Calculated properties

Calculations on a substitutional Ni atom (Ni$_{C}$) in cubic diamond (carbon) (charge +1, spin 1/2, about C2v symmetry, nucleus: C with 4 C at 1.51 to 1.55 Å, 2.62 Å from the atom with the most spin, mean of 4 alike) with HSE06 yield an isotropic ¹³C hyperfine coupling a of 5.56 MHz, an axial ¹³C hyperfine coupling b (A∥ = a + 2b) of 1.29 MHz, a net spin on the atom (in its Voronoi cell) of 0.008 electrons, a net s spin on the atom (in its PAW sphere) of 0.001 electrons and a net p spin on the atom (in its PAW sphere) of 0.005 electrons.